Simulation summary

| Crystal | Space group | System | Functional | Remark | Result | experiment |
|---|---|---|---|---|---|---|
| Ge4SSe2Te | Pm | -1% uniaxial deformation along [100] | rev-vdW-DF2 | - | longest center-to-vertex distance in the S coordination polyhedron 2.521 Å; average transverse strain 0.322 % | - |
| SnO2 | - | sheet | optB88-vdW | - | electron affinity χ 6.52 eV | - |
| CrO4RhTl | C2/c | - | PBE+U | - | volume 14.6 A^3/atom | - |
| Hg2Pb3Te5 | C2/m | - | revTPSS | doubtful: it includes the strain energy of another functional's geometry | ΔHf -0.20 eV/atom | - |
| LuNbSi2 | Pmc21 | - | DFT-PBE | - | ΔHf -0.65 eV/atom | - |
| TiSiC2 | P3m1 | P3m1 order with 12% unlike pairs | PET-OMAD-S (machine-learned potential) | - | ΔHf -0.15 eV/atom | - |
| B1 INa | - | - | DFT-r2SCAN | - | GH 10.11 GPa; polycrystalline Young's modulus (Hill) 25.36 GPa; C11 35.80 GPa; C12 7.83 GPa; C44 8.12 GPa | shear modulus = 8.4 GPa, Young's modulus = 22 GPa, C11 = 30.25 GPa, C12 = 8.9 GPa (NaCl type, single crystal, 298 K), C44 = 7.34 GPa (rocksalt) |
| CoNiSi4 | P4/mmm | - | DFT-PBEsol | without LO-TO splitting | maximum zone-center phonon frequency (no LO-TO splitting) 433 1/cm | - |
| Co2ZrO5 | Cmcm | - | PBE+U | - | net spin moment 0.00 μB per atom | - |
| AlBP2 | P-6m2 | - | PBE+D3(BJ) | - | mass density 2.081 g/cm3; average nearest-neighbor distance 2.096 Å; lattice parameter a 3.630 Å; cell parameter along the c axis 6.975 Å; mean distance d_avg of the 3 nearest atoms from the P site 2.096 Å | - |
| L12 FeNi3 | Pm-3m | - | DFT-r2SCAN | - | C12 167.3 GPa; C44 148.2 GPa; largest atomic spin magnetic moment 3.158 Bohr magnetons; Poisson's ratio (Voigt–Reuss–Hill average) 0.282; longitudinal wave speed cL in a polycrystal 6.351 km/s; shear sound speed (polycrystalline) 3.497 km/s | C12 = 148 GPa (298 K), C44 = 124 GPa (298 K), ordered moment = 2.97 μB (Cu3Au type (L1_2), for Fe, 298 K, neutron diffraction and magnetization) |
| Mo3Fe3In2 | R-3m | - | DFT-PBEsol | - | DOS within ~0.2 eV of EF 1.010 states/eV per atom; degree of spin polarisation around EF 0.37 %; largest atomic spin magnetic moment 2.091 Bohr magnetons | - |